First-principles data

| crystal | space group | system | theory | result | measured |
|---|---|---|---|---|---|
| TaNbC | P2$_{1}$3, No. 198 | - | DFT-PBE | density 11.55 g cm⁻³; decomposition energy ΔE$_{d}$ (compound minus competing phases) 264 meV per atom; E$_{coh}$ per atom 7.96 eV per atom; density of states at the Fermi energy 0.27 per eV per atom | - |
| MnAlCrO$_{4}$ | Imma, No. 74 | - | r2SCAN+U | density 4.56 g cm⁻³; decomposition energy ΔE$_{d}$ (compound minus competing phases) -4 meV per atom | - |
| Cu3Co2ScO8 | R-3m | - | DFT-r2SCAN | density 5.49 g cm⁻³; decomposition energy ΔE$_{d}$ (compound minus competing phases) 123 meV per atom; E$_{coh}$ per atom 4.80 eV per atom; density of states at the Fermi energy 0.53 per eV per atom | - |
| KCl$_{2}$ | R-3m, No. 166 | - | DFT-r2SCAN | density 1.73 g cm⁻³; decomposition energy ΔE$_{d}$ (compound minus competing phases) 52 meV per atom; E$_{coh}$ per atom 2.64 eV per atom | - |
| Ti$_{3}$TaC$_{4}$ | Pm-3m, No. 221 | - | DFT-r2SCAN | density 7.43 g cm⁻³; decomposition energy ΔE$_{d}$ (compound minus competing phases) 0 meV per atom; E$_{coh}$ per atom 7.52 eV per atom; density of states at the Fermi energy 0.21 per eV per atom | - |
| Rb$_{2}$LiVO$_{4}$ | I-4, No. 82 | - | DFT-r2SCAN | density 3.73 g cm⁻³; E$_{coh}$ per atom 4.80 eV per atom | - |
| Rb$_{6}$La$_{2}$I$_{7}$Br$_{5}$ | P1, No. 1 | - | r2SCAN+rVV10 | density 4.18 g cm⁻³; E$_{coh}$ per atom 3.44 eV per atom | - |
| manganese tetraborate | F-43m, No. 216 | - | DFT-r2SCAN | density 3.37 g cm⁻³; E$_{coh}$ per atom 6.27 eV per atom | - |
| K$_{2}$ReMnH$_{6}$ | Fm-3m, No. 225 | - | DFT-r2SCAN | density 4.64 g cm⁻³; decomposition energy ΔE$_{d}$ (compound minus competing phases) 330 meV per atom; E$_{coh}$ per atom 2.60 eV per atom | - |
| Ni$_{2}$TeO$_{6}$ | P312, No. 149 | - | DFT-r2SCAN | density 6.20 g cm⁻³; decomposition energy ΔE$_{d}$ (compound minus competing phases) 17 meV per atom; E$_{coh}$ per atom 4.21 eV per atom | - |
| Cs$_{2}$LiGdI$_{6}$ | Fm-3m, No. 225 | - | DFT-PBE | density 4.42 g cm⁻³; decomposition energy ΔE$_{d}$ (compound minus competing phases) 13 meV per atom; E$_{coh}$ per atom 2.93 eV per atom | - |
| Tl$_{2}$PS$_{3}$ | P-1, No. 2 | non-spin-polarized | r2SCAN+rVV10 | density 5.70 g cm⁻³; E$_{coh}$ per atom 3.40 eV per atom | - |
| chromium ruthenium oxide (CrRuO4) | I41md | - | DFT-r2SCAN | density 5.98 g cm⁻³; E$_{coh}$ per atom 5.21 eV per atom; density of states at the Fermi energy 0.39 per eV per atom | - |
| MgV$_{2}$N$_{4}$ | R-3m, No. 166 | - | r2SCAN+rVV10 | density 3.64 g cm⁻³; decomposition energy ΔE$_{d}$ (compound minus competing phases) 228 meV per atom; E$_{coh}$ per atom 5.32 eV per atom | - |
| ScRhS3 | R-3 | - | DFT-r2SCAN | density 4.13 g cm⁻³; E$_{coh}$ per atom 5.03 eV per atom | - |
| BaZn$_{8}$ | Fm-3m, No. 225 | - | DFT-r2SCAN | density 6.50 g cm⁻³; E$_{coh}$ per atom 1.66 eV per atom; density of states at the Fermi energy 0.43 per eV per atom | - |
| MnSbF8 | C2/m | - | r2SCAN+U+rVV10 | density 4.42 g cm⁻³ | - |
| MoRuB | P-62m, No. 189 | - | DFT-r2SCAN | density 9.88 g cm⁻³; decomposition energy ΔE$_{d}$ (compound minus competing phases) 165 meV per atom; E$_{coh}$ per atom 6.22 eV per atom; density of states at the Fermi energy 0.70 per eV per atom | - |
| CeEuN$_{2}$ | P4/mmm, No. 123 | - | DFT-r2SCAN | density 8.21 g cm⁻³; decomposition energy ΔE$_{d}$ (compound minus competing phases) 49 meV per atom; E$_{coh}$ per atom 5.40 eV per atom; density of states at the Fermi energy 0.93 per eV per atom | - |
| Ba$_{2}$MnRhO$_{6}$ | P-3m1, No. 164 | - | r2SCAN+U | density 6.22 g cm⁻³; decomposition energy ΔE$_{d}$ (compound minus competing phases) 35 meV per atom | - |
| potassium metagermanate | Cmc2$_{1}$, No. 36 | - | DFT-r2SCAN | density 3.05 g cm⁻³; decomposition energy ΔE$_{d}$ (compound minus competing phases) 15 meV per atom; E$_{coh}$ per atom 4.27 eV per atom | K2GeO3 (phase not stated): density = 3.4 g/cm³ (294.65 K) |
| Mn(SO$_{4}$)(OH) | C2/c, No. 15 | - | DFT-PBE | density 3.00 g cm⁻³; decomposition energy ΔE$_{d}$ (compound minus competing phases) -27 meV per atom; E$_{coh}$ per atom 4.47 eV per atom | - |
| Ac$_{2}$SeS$_{2}$ | Pnma, No. 62 | - | r2SCAN+D4 | density 6.96 g cm⁻³; decomposition energy ΔE$_{d}$ (compound minus competing phases) 7 meV per atom | - |
| Al$_{2}$TaO$_{5}$F | C2/m, No. 12 | - | r2SCAN+D4 | density 5.60 g cm⁻³; decomposition energy ΔE$_{d}$ (compound minus competing phases) 65 meV per atom | - |